Within r²SCAN+SOC, Au1 Br2 Cl2 K2 [Cmmm] is found to have an energy relative to the composition-weighted average of K2AuBr4 and K2AuCl4 in their P4/mmm forms of -0.136 meV atom⁻¹.